| compound | space group | method | Gd 5d partial density of states at the Fermi level per eV per Gd atom | Gd 4f partial density of states at the Fermi level per eV per Gd atom | Ni 3d partial density of states at the Fermi level per eV per Ni atom | Cu 3d partial density of states at the Fermi level per eV per Cu atom | Si 3p partial density of states at the Fermi level per eV per Si atom |
|---|---|---|---|---|---|---|---|
| GdNiCuSi2 | I-4m2 | r²SCAN | 0.39 | 0.034 | 0.45 | 0.11 | 0.25 |